DFT results

* cleavage of the In–N bond by aqueous HF2⁻ in the In(OH)F(H2O)-NHIn(OH)2(H2O) cluster model of InN, pathway with the entering group first bound to the metal, at 1 M etchant with 3 more explicit waters: r²SCAN-D4/SMD//B3LYP-D4 (remark: this method missed its lab check; includes the metal's uptake of water; the metal may hold too few waters; forms with a further bridge, which can be much lower, were left out) free energy of the product complex with respect to the isolated reactants at 25 °C -68.1 kJ/mol
* cleavage of the Si–O bond by aqueous HF2⁻ in the Si(OH)3-OSiH3 cluster model of SiO2, 2 additional explicit H₂O, etchant at 1 mol L⁻¹, associative reaction path: PBE0-D3(BJ)/SMD//B3LYP-D4 (remark: this method missed its lab check) free energy of the product complex with respect to the isolated reactants at 25 °C 1.6 kJ/mol
* aqueous cleavage of the Si-Si bond of Si(SiH3)(PH2)(OH)-SiH3 (a cluster model of silicon with phosphorus) by OH⁻, 3 additional explicit H₂O, etchant at 1 mol L⁻¹, associative reaction path: r²SCAN-D4/SMD//B3LYP-D4 (remark: this method missed its lab check) free energy of the product complex with respect to the isolated reactants at 25 °C -102.2 kJ/mol
* the aqueous cleavage of the Si-O bond of Si(OSiH3)(OH)2-OSiH3 (a cluster model of SiO2) by water (helped by H2SO4), 3 further explicit waters, etchant at 1 mol/L, its parts already together, associative path: ωB97M-V/C-PCM//B3LYP-D4 (remark: this method missed its lab check) free energy of the product complex with respect to the isolated reactants at 25 °C 43.6 kJ/mol
* scission of the Si–O bond in the borosilicate glass model cluster SiF3-OB(OH)2 by aqueous OH⁻, 3 additional explicit H₂O, etchant at 1 mol L⁻¹, associative reaction path: ωB97M-V/C-PCM//B3LYP-D4 (remark: this method missed its lab check) free energy of the product complex with respect to the isolated reactants at 25 °C -92.3 kJ/mol
* the aqueous cleavage of the Si-Si bond of Si(OH)3-SiH3 (a cluster model of silicon) by F⁻, 4 further explicit waters, etchant at 1 mol/L, associative path: r²SCAN-D4/SMD//B3LYP-D4 (remark: this method missed its lab check) free energy of the product complex with respect to the isolated reactants at 25 °C -95.7 kJ/mol
* Ge-Ge scission by HF2⁻(aq) (Ge model cluster: GeH(OH)2-GeH3), 3 additional explicit H₂O, etchant at 1 mol L⁻¹, associative reaction path: ωB97M-V/SMD//B3LYP-D4 (remark: this method missed its lab check) free energy of the product complex with respect to the isolated reactants at 25 °C -16.1 kJ/mol
* scission of the B–O bond in the borosilicate glass model cluster B(OH)2-OSi(OH)3 by aqueous HF2⁻, 3 additional explicit H₂O, etchant at 1 mol L⁻¹, associative reaction path: r²SCAN-D4/SMD//B3LYP-D4 (remark: this method missed its lab check) free energy of the product complex with respect to the isolated reactants at 25 °C -0.5 kJ/mol